{"formula": "Au4CdK2S4", "sg": "Ibam", "xc": "r²SCAN", "E_hull [meV/atom]": 0.0, "E_coh per atom [eV atom⁻¹]": 3.26, "D_calc [g cm⁻³]": 6.68, "ΔEf with SOC [eV atom⁻¹]": -0.681}
{"formula": "C18H24CuN6O6", "sg": "P-1", "xc": "r2SCAN+rVV10", "E_hull [meV/atom]": 147, "E_coh per atom [eV atom⁻¹]": 4.78, "D_calc [g cm⁻³]": 1.67}
{"formula": "HoOPZn", "sg": "R-3m", "xc": "r²SCAN", "remark": "4f levels left out", "E_hull [meV/atom]": 0.0, "D_calc [g cm⁻³]": 7.13}
{"formula": "AtBi", "sg": "C2/m", "xc": "r2SCAN+rVV10", "E_hull [meV/atom]": 13, "D_calc [g cm⁻³]": 8.25, "ΔEf with SOC [eV atom⁻¹]": -0.151, "N(EF) with SOC [per eV per atom]": 0.016}